DFT results

crystal, case, theory, remark, C_Q(⁶⁷Zn) [MHz], electric field gradient asymmetry parameter
low-density a-InGaZnO4 model with ρ = 5.53 g·cm⁻³, "Zn atom (with a share of the trapped electrons; neighbours O at 1.94, 1.98 and 2.13 Å; nearest metal In at 2.52 Å; 2.7 Å from the defect) at an O vacancy holding one H (charge -1; as H on metal; the missing O was bonded to 1 In, 2 Ga and 1 Zn; nearest metals Ga at 1.8 Å, In at 2.5 Å, Ga at 2.5 Å, Zn at 2.7 Å and Zn at 2.9 Å)", LAK on r2SCAN geometries, "such values missed their lab check; a learned potential made the glass; it may ionize in a larger cell; metals trap two of the electrons, and in HSE06 such forms are almost never as stable as charge +1; includes a lasting rearrangement of the glass", -22.9, 0.48